Task: estimate the DFT-PBEsol result for TaVN2 (tantalum vanadium nitride) [Pmm2, orthorhombic].
Answer: lowest zone-centre optic mode frequency (negative when imaginary) 244.0 cm⁻¹

Task: estimate the rev-vdW-DF2 result for boron nitride (BN) [P-6m2, hexagonal] (-2.4% biaxial strain in the (0001) plane).
Answer: lowest zone-centre optic mode frequency (negative when imaginary) 49.34 cm⁻¹

Task: estimate the PBE+D3 result for cesium tin(IV) iodide (Cs2SnI6) [Fm-3m, cubic] (+0.5% biaxial strain in the (110) plane).
Answer: lowest zone-centre optic mode frequency (negative when imaginary) 17.51 cm⁻¹

Task: estimate the PET-OMat-S (machine-learned potential) result for Ni1 O6 Si1 Y2 [P4/mmm, tetragonal].
Answer: lowest zone-centre optic mode frequency (negative when imaginary) -129.6 cm⁻¹

Task: estimate the MACE-MPA-0 (machine-learned potential) result for Hf1 O8 Si1 Sn2 [Pm, monoclinic].
Answer: lowest zone-centre optic mode frequency (negative when imaginary) -146.9 cm⁻¹

Q: What does PET-OMat-S (machine-learned potential) give for Pb3Si5 (lead silicide) [Pmm2, orthorhombic]?
A: The lowest zone-centre optic mode frequency (negative when imaginary) is 21.67 cm⁻¹.

Task: estimate the PET-OMat-S (machine-learned potential) result for the Ni-Al-Pt compound Ni4Al3Pt [Im-3m, cubic].
Answer: lowest zone-centre optic mode frequency (negative when imaginary) -74.76 cm⁻¹

Task: estimate the DFT-PBEsol result for Al5GaN6 (aluminum gallium nitride) [P31m, trigonal].
Answer: lowest zone-centre optic mode frequency (negative when imaginary) 202.2 cm⁻¹, one-third of the trace of the high-frequency dielectric tensor 4.743, isotropically averaged refractive index n(λ → ∞) 2.178 and ne − no 0.048

Q: What does DFT-PBEsol give for cubic strontium zirconate [Pm-3m, cubic]?
A: The lowest zone-centre optic mode frequency (negative when imaginary) is -79.12 cm⁻¹, the one-third of the trace of the high-frequency dielectric tensor is 4.638, the isotropically averaged refractive index n(λ → ∞) is 2.154 and the ne − no is 0.000.

Q: What does DFT-PBEsol give for orthorhombic PtSi [Pnma] (+2% biaxial strain in the (001) plane, other dimensions held)?
A: The lowest zone-centre optic mode frequency (negative when imaginary) is -29.93 cm⁻¹.

Task: estimate the MACE-MPA-0 (machine-learned potential) result for Sc3LaB (scandium lanthanum boride) [Pm-3m, cubic].
Answer: lowest zone-centre optic mode frequency (negative when imaginary) -64.12 cm⁻¹

Task: estimate the PBE+D3(BJ) result for As1 Cl1 Ti1 [P3m1, trigonal] (+0.5% biaxial strain in the (0001) plane).
Answer: lowest zone-centre optic mode frequency (negative when imaginary) 139.9 cm⁻¹

Q: What does DFT-PBE give for a two-dimensional structure of carbon (C) (+1% uniaxial strain in its plane, at right angles to a shortest lattice vector, other dimensions held)?
A: The lowest zone-centre optic mode frequency (negative when imaginary) is 874.8 cm⁻¹.

Q: What does DFT-PBE give for ordered PbHf0.5Ti0.5O3 [P4mm, tetragonal] (started as P4mm)?
A: The lowest zone-centre optic mode frequency (negative when imaginary) is 42.68 cm⁻¹ and the one-third of the trace of the high-frequency dielectric tensor is 6.268.

Task: estimate the PET-OMAD-S (machine-learned potential) result for cobalt mononitride (CoN) [F-43m, cubic] (-3.6% uniaxial strain along [111]).
Answer: lowest zone-centre optic mode frequency (negative when imaginary) 617.0 cm⁻¹

Q: What does DFT-r2SCAN give for Ta2O5 [Cmmm] (started as P2/m)?
A: The lowest zone-centre optic mode frequency (negative when imaginary) is -35.17 cm⁻¹ and the one-third of the trace of the high-frequency dielectric tensor is 4.885.
Experimentally, Ta2O5 (phase not stated) has an electronic permittivity of 4.84 (refractive index squared).

Task: estimate the DFT-PBEsol result for RbInTe2 (rubidium indium telluride) [I4/mcm, tetragonal].
Answer: lowest zone-centre optic mode frequency (negative when imaginary) 42.82 cm⁻¹, one-third of the trace of the high-frequency dielectric tensor 7.518 and isotropically averaged refractive index n(λ → ∞) 2.742

Q: What does PET-OMat-S (machine-learned potential) give for CoNbMo2O10 (cobalt niobium molybdenum oxide) [P4mm, tetragonal]?
A: The lowest zone-centre optic mode frequency (negative when imaginary) is -60.98 cm⁻¹.

Q: What does DFT-PBEsol give for gamma′-NbCo3?
A: The lowest zone-centre optic mode frequency (negative when imaginary) is 191.9 cm⁻¹.

Task: estimate the DFT-PBEsol result for CsCdSb (cesium cadmium antimonide) [P4/nmm, tetragonal].
Answer: lowest zone-centre optic mode frequency (negative when imaginary) 26.20 cm⁻¹

Task: estimate the PBE+D3(BJ) result for Cu4 H1 N1 [P-43m, cubic] (+2.4% biaxial strain in the (001) plane).
Answer: lowest zone-centre optic mode frequency (negative when imaginary) 45.50 cm⁻¹

Task: estimate the DFT-PBEsol result for CuAu-type NaBi (at 0.5 GPa).
Answer: lowest zone-centre optic mode frequency (negative when imaginary) 106.6 cm⁻¹

Q: What does PET-OMat-S (machine-learned potential) give for Ge1 O6 Si2 [C2, monoclinic] (+1.5% shear strain between [010] and [100])?
A: The lowest zone-centre optic mode frequency (negative when imaginary) is 119.3 cm⁻¹.

Task: estimate the PET-OMat-S (machine-learned potential) result for the Ti-Mn-Sn compound Ti2MnSn [Fm-3m, cubic].
Answer: lowest zone-centre optic mode frequency (negative when imaginary) 46.84 cm⁻¹

Task: estimate the PET-OMAD-S (machine-learned potential) result for Ge1 Mo1 O4 [I-4m2, tetragonal].
Answer: lowest zone-centre optic mode frequency (negative when imaginary) 162.4 cm⁻¹

Q: What does DFT-PBEsol give for CsRbO (cesium rubidium oxide) [F-43m, cubic] (-1.5% biaxial strain in the (001) plane)?
A: The lowest zone-centre optic mode frequency (negative when imaginary) is 96.47 cm⁻¹ and the one-third of the trace of the high-frequency dielectric tensor is 4.108.

Q: What does DFT-r2SCAN give for NaLuSe2 (sodium lutetium selenide) [R-3m, rhombohedral]?
A: The lowest zone-centre optic mode frequency (negative when imaginary) is 109.9 cm⁻¹.

Q: What does PET-OMat-S (machine-learned potential) give for Hg2ZnTe3 [C2] (+2% biaxial strain in the (100) plane, other dimensions held)?
A: The lowest zone-centre optic mode frequency (negative when imaginary) is 21.14 cm⁻¹.

Q: What does DFT-PBEsol give for ordered Sn0.25Si0.75C [P-43m, cubic] (+1% uniaxial strain along [111])?
A: The lowest zone-centre optic mode frequency (negative when imaginary) is 216.9 cm⁻¹.

Q: What does SevenNet-l3i5 (machine-learned potential) give for La1 S1 Sb1 Zn1 [P4/nmm, tetragonal] (remark: doubtful: it relaxed to a cell whose proportions differ from the given one's by over 8%)?
A: The lowest zone-centre optic mode frequency (negative when imaginary) is 43.30 cm⁻¹.

Q: What does DFT-PBEsol give for the Al-W compound AlW [Cmmm, orthorhombic]?
A: The lowest zone-centre optic mode frequency (negative when imaginary) is 35.74 cm⁻¹.

Q: What does PBEsol+D3(BJ)-ATM give for ZrGeO4 [I-4m2]?
A: The lowest zone-centre optic mode frequency (negative when imaginary) is 156.0 cm⁻¹.